ordered PbSe0.75S0.25 (space group Pm-3m, cubic); PBE0 (remark: doubtful: it includes the strain energy of another functional's geometry); ΔE_mix vs. Fm-3m PbS and Fm-3m PbSe 9.086 meV atom⁻¹